DFT results

formula & case & theory & remark & result \\
\hline
CHNC(CH$_{3}$)NC on Ru(10-15) & - & optB88-vdW//rev-vdW-DF2 & the same calculation in rev-vdW-DF2 missed its lab check & reaction energy to form it from the gases CH$_{4}$, NH$_{3}$ and H$_{2}$ 3.98 eV \\
an O vacancy holding one H in amorphous In-Zn oxide (In:Zn = 1:2) & mean over 3 sites with 4 Zn around the site & hybrid DFT (HSE06) & a learned potential made the glass; not checked against measurements; leaves out levels buried in the valence band; some of its traps are shallow in r2SCAN, and may ionise in a larger cell & ε$_{def}$ − E$_{CBM}$ (occupied Kohn-Sham level), q = -1 -0.46 eV \\
reactant complex of the gas-phase oxidative addition Ir(EtCp) + SiH2Cl2 → IrH(SiHCl2)(EtCp) & triplet & PW6B95-D3(BJ)//ωB97X-D3(BJ) & not checked against measurements; strong spin-orbit coupling is left out & 298 K enthalpy referenced to the isolated reactants -115.4 kJ/mol \\
amorphous 3:1:2 indium-gallium-zinc oxide & Zn atom (bonded to 4 O; 3.58 Å from the defect) at interstitial H (charge -1; as a hydroxyl; nearest metals Ga at 2.3 Å, In at 2.7 Å, In at 2.7 Å, Zn at 3.1 Å and In at 3.2 Å) & LAK on r2SCAN geometries & such values missed their lab check; a learned potential made the glass; metals trap two of the electrons, and in HSE06 such forms are almost never as stable as charge +1; includes a lasting rearrangement of the glass & ⁶⁷Zn quadrupole coupling C_Q (eQV_zz/h) -30.1 MHz \\
an isolated pair of neutral Al and I atoms & lowest electronic state found, spin-unrestricted & scalar-relativistic r2SCAN & - & expectation value of S² at a separation of 0.6 Å 0.00; expectation value of S² at a separation of 0.7 Å 0.00; expectation value of S² at a separation of 0.8 Å 0.00; expectation value of S² at a separation of 0.9 Å 0.00; expectation value of S² at a separation of 1 Å 0.00; expectation value of S² at a separation of 1.1 Å 0.00 \\
zinc-blende GeSi & substitutional Ru on the Si site ($\mathrm{Ru_{Si}}$), in the growth that favours it most, with chemical potentials relative to the elements of -1.7 eV for Ru and 0 eV for Si & r2SCAN with HSE06 band edges & the defect may not keep this charge in a larger cell; not checked against measurements & energy of formation for net charge -2 with the electron chemical potential at the VBM 5.50 eV \\
amorphous 2:1:3 indium-gallium-zinc oxide & O atom (bonded to 1 In and 3 Zn; 3.57 Å from the defect) at an O vacancy (charge +2; the missing O was bonded to 1 In, 1 Ga and 2 Zn; nearest metals Zn at 2.1 Å, Zn at 2.1 Å, In at 2.4 Å, Ga at 2.6 Å and In at 3.0 Å) & LAK on r2SCAN geometries & such values missed their lab check; a learned potential made the glass & ¹⁷O quadrupole coupling constant (C_Q) -1.43 MHz \\
tin-oxo resist model compound Sn(CH$_{3}$)(OH)$_{2}$-OSn(OH)$_{2}$CH$_{3}$ undergoing Sn–O cleavage by HBr in aqueous medium & 3 further explicit waters, etchant at 1 mol/L, its parts already together, a path on which the metal first binds the new group & ωB97M-V/SMD//B3LYP-D4 & this method missed its lab check; no saddle was found, so a constrained structure stands in for it; includes the metal's uptake of water; the metal may hold too few waters; forms with a further bridge, which can be much lower, were left out & free energy of the second transition state (Sn–O bond breaking) relative to the isolated reactants at 25 °C -19.1 kJ/mol \\